ZrO2 (polar orthorhombic Pca2₁) doped with Sc on 6.25% of the cation sublattice and charge-balanced by vacancies on 1.56% of O sites, epitaxially strained to the (111) plane of the polar phase at +1% biaxial strain, in its own lowest-energy orientation, single Zr30Sc2O63 SQS; r2SCAN+rVV10; mean Bader charge on Sc atoms 2.12 e; mean Bader charge on Zr atoms 2.69 e; mean Bader charge on O atoms -1.35 e